Computed values

Task: estimate the r2SCAN+rVV10 result for Ca6S5 (C2/m).
Answer: energy separation ΔE to the next valence band 2.93 eV

Task: estimate the r2SCAN+rVV10 result for Rb2SeBr2Cl4 (I4/mmm).
Answer: energy separation ΔE to the next valence band 0.61 eV

Task: estimate the r2SCAN result for In2SnO5 (Cmcm).
Answer: energy separation ΔE to the next valence band 0.05 eV

Q: What does r2SCAN+rVV10 give for AuInS2 (I-42m)?
A: The energy separation ΔE to the next valence band is 0.44 eV.

Task: estimate the r2SCAN result for Cs5KF6 (C2/m).
Answer: energy separation ΔE to the next valence band 0.00 eV

Q: What does r2SCAN+rVV10 give for Cd3(CO3)(SeO3)(OH)2 (Pnma)?
A: The energy separation ΔE to the next valence band is 0.00 eV.

Task: estimate the r2SCAN result for Ag3TaS4 (Pmn21).
Answer: energy separation ΔE to the next valence band 0.38 eV

Task: estimate the r2SCAN+rVV10 result for KAgZrSe3 (P2_1/m).
Answer: energy separation ΔE to the next valence band 0.33 eV